Calculated properties

Task: estimate the LAK result for Hg3NbF6 (P-31m) (r2SCAN structure) (remark: without dispersion, so weakly bound layers or chains may lie too far apart).
Answer: vF (Fermi-surface average) 16.2 ×10⁵ m/s

Q: What does PBE0-D3(BJ)/SMD//B3LYP-D4 give for Si nitride Si-N bond cleavage by HF + H3O⁺ (Si(NH2)3-N(SiH3)2 cluster, water as solvent) (3 extra explicit H2O, [preassociated etchant] = 1 M, associative mechanism) (remark: this method missed its lab check; the change with temperature is unreliable; probably overstates the barrier, as another protonated group would leave first; ωB97M-V's Si-N barriers are far below those from measured etch rates)?
A: The log10 of the per-bond transition state theory rate in s⁻¹ at 80 °C with 1 M preformed etchant complex is 1.5.

Q: What does DD-r2SCAN give for a vacancy of C in 4H-SiC (P63mc) (on the quasi-cubic site of C, net spin 1 μB at charge -1 and 0 μB at charge -2) (remark: one charge is never the lowest (negative U); this level is far from its measurements; such values missed their lab check)?
A: The Franck-Condon photoionization energy for electron release from charge -2 is 1.23 eV and the vertical photoluminescence energy for hole capture at charge -2 is 2.27 eV.

Q: What does r2SCAN+rVV10 give for the reaction OH* + aniline → NHPh* + H2O on a-InGaZnO4 (6.9 OH/nm²) (1.16 nm² surface unit cell) (remark: this method missed its lab check on barriers; one patch of a glass that a learned potential made; the slab has a lower form)?
A: The activation energy Ea referenced to the adsorbed state is 0.73 eV and the transition-state energy referenced to the reactants at infinite separation is -0.55 eV.